BeZnO₂ [I4̄2d, No. 122] (temperature: 300, grain: 20, mass of: Zn, mass: 9.0) was studied in Boltzmann equation in r²SCAN, with Zn's mass set to 9, where its relative coherence contribution to the lattice thermal conductivity at room temperature (BTE, r2SCAN, one element's mass changed) equals 0.66 %, its four-phonon contribution to the total scattering rate of heat-carrying phonons at room temperature with one element's mass modified (BTE, r2SCAN) equals 4.1 %, its mean free path above which phonons carry half of the heat at room temperature (Boltzmann transport equation, r²SCAN, altered mass for one element) equals 87.8 nm, its lattice thermal conductivity along the a axis at room temperature from the Boltzmann transport equation in r2SCAN with the atomic mass of one element changed equals 80.22 W/mK, its r2SCAN lattice thermal conductivity κ_lat in the b direction at room temperature from the Boltzmann transport equation with one element's mass altered equals 80.22 W/mK and its κph ∥ c (300 K, phonon BTE, DFT-r2SCAN, modified mass for one element) equals 71.12 W/mK.

Within Boltzmann equation in r²SCAN+rVV10, with Si's mass set to 118.7, ordered Sn₀.₃₇₅Ge₀.₅Si₀.₁₂₅ [C2, No. 5] (temperature: 300, mass of: Si, mass: 118.7) is found to have a relative coherence contribution to the lattice thermal conductivity at room temperature (BTE, r2SCAN, one element's mass changed) of 0.89 %, a four-phonon contribution to the total scattering rate of heat-carrying phonons at room temperature with one element's mass modified (BTE, r2SCAN) of 11.2 %, a mean free path above which phonons carry half of the heat at room temperature (Boltzmann transport equation, r²SCAN, altered mass for one element) of 442.9 nm, a lattice thermal conductivity along the a axis at room temperature from the Boltzmann transport equation in r2SCAN with the atomic mass of one element changed of 25.94 W/mK, a r2SCAN lattice thermal conductivity κ_lat in the b direction at room temperature from the Boltzmann transport equation with one element's mass altered of 24.60 W/mK and a κph ∥ c (300 K, phonon BTE, DFT-r2SCAN, modified mass for one element) of 25.21 W/mK.